tetragonal NiCoS2 (nickel cobalt sulfide) (space group P-4m2, #115), [100] axis strained uniaxially by +0.5% by mBEEF -> density of states within about 0.4 eV of the Fermi level 0.664 states/eV per atom, spin polarisation near the Fermi level 7.75 %, largest spin moment on one atom 1.960 μB
Ru2Rh4In5Ga (space group I4mm) by DFT-r2SCAN -> density of states within about 0.4 eV of the Fermi level 0.377 states/eV per atom
orthorhombic intermetallic La3ZnCd (space group Cmcm, #63) by WC -> density of states within about 0.4 eV of the Fermi level 1.165 states/eV per atom, energy of mixing from La3Zn2 and La3Cd2 in the I4/mmm structure 18.50 meV/atom
Ca2Co4B4ON (space group Cmmm) by DFT (LDA) -> density of states within about 0.4 eV of the Fermi level 0.543 states/eV per atom
Ta3TeS (space group Cmcm) by vdW-DF3-opt2 -> density of states within about 0.4 eV of the Fermi level 0.594 states/eV per atom, energy of mixing from Ta3Te2 and Ta3S2 in the I4/mmm structure -9.257 meV/atom
monoclinic Al6AsPS4 (space group C2/m, #12) by r2SCAN+SOC -> density of states within about 0.4 eV of the Fermi level 0.263 states/eV per atom
Cu3Au-type TiIr3 by DFT-PBEsol -> density of states within about 0.4 eV of the Fermi level 0.716 states/eV per atom
triclinic Pd2AlGaTe8 (palladium aluminum gallium telluride) (space group P-1, #2) by DFT-PBEsol -> density of states within about 0.4 eV of the Fermi level 0.466 states/eV per atom, shear modulus (Hill average) 24.45 GPa, Young's modulus (Hill average) 64.93 GPa, highest zone-centre vibration of the computed cell 275.4 cm⁻¹, energy of mixing from PdAlTe4 and PdGaTe4 in the C2/m structure 1.119 meV/atom, Poisson's ratio (Hill average) 0.328
cubic intermetallic Nb6PtAu (space group Pm-3, #200) by DFT-PBEsol -> density of states within about 0.4 eV of the Fermi level 1.081 states/eV per atom, shear modulus (Hill average) 83.17 GPa, Young's modulus (Hill average) 220.9 GPa, highest zone-centre vibration of the computed cell 261.2 cm⁻¹, energy of mixing from Nb3Pt and Nb3Au in the Pm-3n structure -3.423 meV/atom, Poisson's ratio (Hill average) 0.328
monoclinic Si2GeC (space group C2/m, #12) by r2SCAN+SOC -> density of states within about 0.4 eV of the Fermi level 0.097 states/eV per atom
monoclinic Ca2O2Br2Cl (space group Cm, #8) by r2SCAN+rVV10 -> density of states within about 0.4 eV of the Fermi level 0.362 states/eV per atom
TaNbC (space group Cm) by DFT (LDA) -> density of states within about 0.4 eV of the Fermi level 0.446 states/eV per atom